Simulation summary

## BaTaNbO6 (Cm)
r²SCAN+rVV10 results
ΔHf: -3.18 eV per atom

## Ba3SrCu4Sb4 (C2/m)
HSE06 hybrid DFT results
ΔHf: -0.87 eV per atom

## NaBeAs (P-6m2)
DFT (PBEsol) results
ΔHf: -0.36 eV per atom

## LiBaAlSb2 (I-4m2)
DFT (PBEsol) results
ΔHf: -0.69 eV per atom

## Cu2Hg2In2TeS5 (P1)
r2SCAN meta-GGA results
ΔHf: -0.46 eV per atom

## ordered Mg0.5Hg0.5S (P3m1)
r2SCAN meta-GGA results
ΔHf: -0.94 eV per atom

## montroydite (HgO)
r²SCAN+D3(BJ) results
ΔHf: -0.42 eV per atom
measured: formation enthalpy -0.4701 eV/atom (red, 298 K)

## Cd2ZnTe3 (Cmc21)
DFT-LDA results
remark: doubtful: it includes the strain energy of another functional's geometry
ΔHf: -0.34 eV per atom

## TiPt5P (P4/mmm)
DFT-LDA results
ΔHf: -0.71 eV per atom

## ScInSe2 (R3m)
DFT (PBEsol) results
ΔHf: -1.17 eV per atom

## MgZn4S3Te2 (Cm)
DFT (PBEsol) results
ΔHf: -0.73 eV per atom

## Cd2Mg3ZnSe6 (P1)
MACE-MPA-0 (machine-learned potential) results
ΔHf: -0.96 eV per atom

## SnWS2Se2 (Cm)
SCAN+rVV10 results
remark: doubtful: it includes the strain energy of another functional's geometry
ΔHf: -0.25 eV per atom

## InAuSb2 (Cmmm)
r2SCAN meta-GGA results
ΔHf: -0.06 eV per atom

## ScIrPdIn (I-4m2)
DFT-LDA results
ΔHf: -0.76 eV per atom

## Ga4SiO8 (C2/m)
N12 results
remark: doubtful: it includes the strain energy of another functional's geometry
ΔHf: -2.10 eV per atom